{"compound": "GaAs", "space_group": "F-43m", "system": "germanium on the gallium sublattice at the As-core 90° Shockley partial dislocation, Burgers vector 1/6⟨112⟩, line along ⟨110⟩, glide plane (111), core structure: glide set, with the double-period reconstruction, one defect per 16.0 Å of line", "method": "dielectric-dependent r2SCAN hybrid on r2SCAN geometries", "remark": "the same calculation in r2SCAN missed its lab check in Si; includes the potential of a charged line, which depends on the cell", "defect–dislocation binding energy at midgap EF, q = -1 at the core and q = +1 in the bulk, positive for attraction [eV]": 0.17}
{"compound": "Si", "space_group": "Fd-3m", "system": "Ni dopant replacing Si at the Frank partial bounding an intrinsic stacking fault, Burgers vector 1/3⟨111⟩, line along ⟨110⟩, fault plane (111), core structure: 5/7 ring, with every atom fourfold, one defect per 15.4 Å of line", "method": "HSE06 on r2SCAN geometries", "remark": "the same calculation in r2SCAN missed its lab check", "defect–dislocation interaction energy, attraction counted as positive, Fermi energy 0.17 eV above the valence band edge [eV]": 2.16, "defect–dislocation interaction energy, attraction counted as positive, Fermi energy 0.92 eV above the valence band edge [eV]": 1.98}
{"compound": "SiC", "space_group": "F-43m", "system": "B interstitial at the Si-core Lomer dislocation, Burgers vector 1/2⟨110⟩, line along ⟨110⟩, glide plane (001), core structure: 5/7 ring, one defect per 12.3 Å of line", "method": "dielectric-dependent r2SCAN hybrid on r2SCAN geometries", "remark": "the same calculation in r2SCAN missed its lab check in Si; the crystal between the cell's cores is strongly sheared", "defect–dislocation binding energy at midgap EF, q = +1 at the core and q = +3 in the bulk, positive for attraction [eV]": 4.13}